According to HSE06 on r²SCAN geometries, an In atom (neighbours O at 2.02, 2.05, 2.17, 2.28 and 2.49 Å; nearest metal Ga at 3.18 Å; 1.97 Å from the defect) at an O vacancy (charge +1; the missing O was bonded to 3 In; nearest metals In at 2.0 Å, In at 2.1 Å, In at 2.5 Å, Ga at 3.4 Å and In at 3.4 Å) in amorphous In-Ga mixed oxide with a molar In-to-Ga ratio of 1:1 (remark: not checked against measurements; a learned potential made the glass; this method's Ga and In couplings were 30 to 70% too small in two measured radicals; the isotropic part lacks core polarization; this form is never the stable one in HSE06) has an isotropic ¹¹⁵In hyperfine coupling of 530 MHz, a principal ¹¹⁵In hyperfine value (smallest in size) of 494 MHz, a principal ¹¹⁵In hyperfine value (middle in size) of 501 MHz and a principal ¹¹⁵In hyperfine value (largest in size) of 594 MHz.

At the DFT-r2SCAN level, an In atom (neighbours O at 2.09, 2.16, 2.18, 2.35 and 2.39 Å; nearest metal In at 3.15 Å; 2.32 Å from the defect) at an O vacancy (charge +1; the missing O was bonded to 3 In and 1 Ga; nearest metals In at 2.3 Å, Ga at 2.3 Å, In at 2.4 Å, In at 2.5 Å and In at 3.6 Å) in a-InGaZnO4 at a low density of 4.75 g/cm³ (remark: not checked against measurements; a learned potential made the glass; this method's Ga and In couplings were 30 to 70% too small in two measured radicals; the isotropic part lacks core polarization; this form is never the stable one in HSE06) shows an isotropic ¹¹⁵In hyperfine coupling of 1007 MHz, a principal ¹¹⁵In hyperfine value (smallest in size) of 961 MHz, a principal ¹¹⁵In hyperfine value (middle in size) of 963 MHz and a principal ¹¹⁵In hyperfine value (largest in size) of 1099 MHz.

At the LAK on r²SCAN geometries level, an In atom (neighbours O at 2.08, 2.09, 2.16, 2.18 and 2.45 Å; nearest metal Ga at 3.08 Å; 5.64 Å from the defect) at an O vacancy (charge +1; the missing O was bonded to 1 In, 1 Ga and 1 Zn; nearest metals In at 2.3 Å, Zn at 2.3 Å, Ga at 2.6 Å, Zn at 3.2 Å and Ga at 3.6 Å) in amorphous indium gallium zinc oxide with an atomic ratio of In:Ga:Zn = 1:3:2 (remark: not checked against measurements; a learned potential made the glass; it may ionize in a larger cell; the isotropic part lacks core polarization; this form is never the stable one in HSE06) shows an isotropic ¹¹⁵In hyperfine coupling of 107 MHz, a principal ¹¹⁵In hyperfine value (smallest in size) of 107 MHz, a principal ¹¹⁵In hyperfine value (middle in size) of 107 MHz and a principal ¹¹⁵In hyperfine value (largest in size) of 108 MHz.

According to DFT-r2SCAN, an In atom (neighbours O at 2.08, 2.08, 2.10 and 2.11 Å; nearest metal Zn at 3.23 Å; 4.71 Å from the defect) at an O vacancy (charge +1; the missing O was bonded to 1 In, 1 Ga and 1 Zn; nearest metals Ga at 1.7 Å, Zn at 1.9 Å, In at 2.1 Å, Zn at 3.3 Å and In at 3.4 Å) in amorphous indium gallium zinc oxide with an atomic ratio of In:Ga:Zn = 2:1:2 (remark: not checked against measurements; a learned potential made the glass; this method's Ga and In couplings were 30 to 70% too small in two measured radicals; the isotropic part lacks core polarization; this form is never the stable one in HSE06) has an isotropic ¹¹⁵In hyperfine coupling of 128 MHz, a principal ¹¹⁵In hyperfine value (smallest in size) of 125 MHz, a principal ¹¹⁵In hyperfine value (middle in size) of 125 MHz and a principal ¹¹⁵In hyperfine value (largest in size) of 134 MHz.